Simulation summary

Crystal  Symmetry  Case  Theory  Remark  Formation energy [eV]
AgPd₃Ca₂As₄  No. 115  neutral Agᵢ, 40-atom simulation cell, with respect to the elemental phases  DFT-PBEsol  -  1.7
Bi₃Pd₂Ba  No. 166  neutral V_Pd (next to 6 Bi), 24-atom simulation cell, with respect to the elemental phases  PET-OMAD-S (machine-learned potential)  -  1.4
W5MoN6  P3m1  neutral N vacancy (site 3 of 6), 48-atom cell, from the pure elements  DFT-HSE06  doubtful: it includes the strain energy of another functional's geometry  1.3
Zn₅Hg₃SSe₇  No. 6  neutral Sᵢ, 32-atom simulation cell, with respect to the elemental phases  DFT-r2SCAN  -  1.5
Al₅In₃N₇P  No. 156  neutral In_Al (site 5 of 5), 48-atom simulation cell, with respect to the elemental phases  DFT-PBEsol  -  1.8
Cu₃Zr  No. 12  neutral Cu_Zr (20-fold site), in the zirconium-rich limit, using a cell of 36 atoms  vdW-DF-C09  doubtful: it includes the strain energy of another functional's geometry  2.1
TiCuAl6  Cmmm  neutral C interstitial, 32-atom cell, from the pure elements  r2SCAN+rVV10  -  1.8
MnTe2  Cmcm  neutral Mn-on-Te antisite, 24-atom cell, Te-rich  PET-OMat-S (machine-learned potential)  doubtful: it includes the strain energy of another functional's geometry  1.3
SnGe9  I-4m2  neutral Ge vacancy (site 5 of 5), 30-atom cell, Ge-rich  MS2  doubtful: it includes the strain energy of another functional's geometry  1.9
NiTiSi₄  No. 12  neutral V_Si (next to 4 Ni and 6 Si), 36-atom simulation cell, with respect to the elemental phases  DFT-HSE06  doubtful: it includes the strain energy of another functional's geometry  0.9
Al₃MnBa  No. 221  neutral V_Al, 40-atom simulation cell, with respect to the elemental phases  PET-OMat-S (machine-learned potential)  -  2.6
Ag₂Sr₃  No. 148  neutral Ag_Sr (4-fold site), in the silver-rich limit, using a cell of 30 atoms  DFT-r2SCAN  -  0.7
ordered ZnS₀.₅Se₀.₅  No. 25  neutral Zn_S (site 1 of 3), 24-atom simulation cell, with respect to the elemental phases  MACE-MPA-0+D3(BJ) (machine-learned potential)  -  4.2
InAg₃Mg₄  No. 123  neutral V_In, 64-atom simulation cell, with respect to the elemental phases  DFT-PBEsol  -  0.4
CaGe₂  No. 164  neutral V_Ge (site 2 of 4), in the germanium-rich limit, using a cell of 36 atoms  DFT-PBEsol  -  2.2
Au4Ag4Sn  I4/mmm  neutral Ag vacancy, 27-atom cell, from the pure elements  r2SCAN+SOC  doubtful: it includes the strain energy of another functional's geometry  0.7
Al₆Ni₂CoRu₃  No. 139  neutral Al_Ru (site 2 of 2), 24-atom simulation cell, with respect to the elemental phases  DFT-PBEsol  -  2.0
ZrCs₂O₃  No. 63  neutral Hᵢ, 36-atom simulation cell, with respect to the elemental phases  DFT-PBEsol  doubtful  1.9
Zr₃Hf₃CN₃  No. 8  neutral V_N (site 1 of 3), 30-atom simulation cell, with respect to the elemental phases  DFT-PBEsol  -  3.7
In₂Mg₇  No. 162  neutral Oᵢ, in the indium-rich limit, using a cell of 27 atoms  MS2  doubtful: it includes the strain energy of another functional's geometry  -4.6
Pt3PdSe8  -  neutral Pd vacancy in a sheet, 48-atom cell, from the pure elements  MS1  doubtful: it includes the strain energy of another functional's geometry  3.2
MgSb₂F₈  -  neutral V_F (site 3 of 3) in a sheet, 33-atom simulation cell, with respect to the elemental phases  DFT-r2SCAN  -  4.9
Ti3CrN4  Pmmm  neutral Ti vacancy (site 2 of 2), 32-atom cell, from the pure elements  DFT-r2SCAN  -  3.0
LaYBC2  I4mm  neutral B-on-C antisite (site 2 of 2), 25-atom cell, from the pure elements  SCAN+rVV10  doubtful: it includes the strain energy of another functional's geometry  0.5
Ni₂La₂GeSi  No. 187  neutral V_Ni (next to 3 Ge), 24-atom simulation cell, with respect to the elemental phases  DFT-r2SCAN  -  0.8
Na2TlBiI6  R3  neutral I vacancy (site 1 of 2), 30-atom cell, from the pure elements  DFT-HSE06  doubtful: it includes the strain energy of another functional's geometry  2.0
Al₃CrZn₂O₈  No. 166  neutral Zn_Al, 28-atom simulation cell, with respect to the elemental phases  SCAN+rVV10  doubtful: it includes the strain energy of another functional's geometry  5.8
La2Pd4As3P  P-4m2  neutral Pd vacancy (site 2 of 3), 40-atom cell, from the pure elements  DFT-r2SCAN  -  1.1
CrVB₂  No. 38  neutral Vac_B (site 2 of 2), 28-atom simulation cell, with respect to the elemental phases  DFT-HSE06  doubtful: it includes the strain energy of another functional's geometry  2.3
MgLaCuGa  F-43m  neutral Ga-on-Mg antisite, 32-atom cell, from the pure elements  r2SCAN+SOC  -  0.2
ordered HfSe₁.₇₅Te₀.₂₅  No. 156  neutral V_Se (site 7 of 7), 36-atom simulation cell, with respect to the elemental phases  HSE06+D3(BJ)  doubtful: it includes the strain energy of another functional's geometry  4.5
Al₅CuMn₄  No. 123  neutral V_Cu, 40-atom simulation cell, with respect to the elemental phases  DFT-r2SCAN  -  0.7